Computed values

According to r2SCAN+rVV10, CsPrZnSeS2 in Pnma has a volume per atom of 30.4 Å³ per atom. At the r²SCAN level, SrIr2As2 in I4/mmm, tetragonal shows a volume per atom of 20.2 Å³ per atom. At the r2SCANh level, sodium rhenate(VII) in Cmcm, orthorhombic shows a volume per atom of 16.2 Å³ per atom. According to r2SCAN+rVV10, K2In2BiSb in Cm, monoclinic has a volume per atom of 33.5 Å³ per atom.